Pt2STe3 (P-3m1); rVV10; volume: 25 Å³ per atom
TiZrTa2Ge2 (I4mm); r²SCAN-L; formation energy: -0.5 eV per atom
Ba2O6PbSn (C2/m); HSEsol; volume: 14 Å³ per atom
epsilon-Au3In, under uniaxial strain of -3% in the [001] direction, other dimensions fixed; DFT-PBEsol; calculated band gap: 0.0 eV